DFT results

At the rVV10 level, TiFe2Al in P4/mmm shows a volume of 12.5 Å³/atom.
According to DFT-HSE06, Ba2SeH2 in I4/mmm has a calculated min. direct gap of 3.009 eV.
According to PBEsol+DMFT, TaRu in P4/mmm (-1.5% uniaxial strain along [001]) has a largest paramagnetic-state d-shell local moment at long times of 0.121 Bohr magnetons, a maximum short-time (τ = 0) d-shell moment of 1.501 Bohr magnetons and a quasi-particle mass in units of the bare band mass of 1.084.
According to DFT-PBEsol, a sheet of Ge2Bi2Se5 has a valence band maximum below the vacuum level of 5.43 eV.
At the DFT (LDA) level, CoCuInSb in P2/m shows a calculated E_g of 0.00 eV.
According to DFT-PBEsol, AuGeSb in F4̄3m has an elastic tensor component C44 of 16.61 GPa, a ν_H of 0.395, a polycrystalline longitudinal sound velocity of 3.527 km s⁻¹, a v_t (polycrystal) of 1.471 km s⁻¹ and a Debye temperature Θ_D from the average sound velocity of 174.4 K.
According to HISS, Re₃Si in Pm3̄n has a DOS within ~0.2 eV of E_F of 0.689 states/eV per atom.
At the DFT-r2SCAN level, lithium niobite (LiNbO₂) in P6₃/mmc shows a calculated min. direct gap of 1.835 eV.
At the SevenNet-0+D3(BJ) (machine-learned potential) level, NaLiZnTe₂ in P3m1 shows a volume of 25.0 Å³/atom.
According to DFT-PBEsol, Y₂Zr₂S₇ in Fd3̄m has a lowest zone-center optical phonon frequency (negative if imaginary) of -78.69 1/cm.
According to DFT-r2SCAN, Y₃O₂ in R3̄m (remark: doubtful: the average over energy may be far from the value at the Fermi level itself, and can even change the other way) has a DOS within ~0.2 eV of E_F of 0.716 states/eV per atom.
According to LAK, Li5NCl2 in Immm has a calculated min. direct gap of 3.058 eV.
According to DFT-PBEsol, ZrTi3Co2Ni2Ge4 in Pm (at 3 GPa) has a volume of 13.6 Å³/atom.
At the BEEF-vdW level, Sr₄Zn in I4/mmm shows a DOS within ~0.2 eV of E_F of 1.066 states/eV per atom.
According to DFT-PBEsol, ordered AsSbSe₁.₅Te₁.₅ in Pm has a DOS within ~0.2 eV of E_F of 0.151 states/eV per atom.
According to MACE-MPA-0 (machine-learned potential), Mn₂Sn in P6̄2m has an incompressibility of 84 GPa.